{"compound": "SiC", "space_group": "F-43m, #216", "system": "interstitial O at the C-core 90° Lomer dislocation, Burgers vector 1/2⟨110⟩, line along ⟨110⟩, glide plane (001), core structure: 5/7 ring, one defect per 12.3 Å of line", "method": "dielectric-dependent r2SCAN hybrid on r2SCAN geometries", "remark": "the same calculation in r2SCAN missed its lab check in Si; the crystal between the cell's cores is strongly sheared", "binding energy to the dislocation in charge state 0 (positive = attractive) [eV]": 4.27}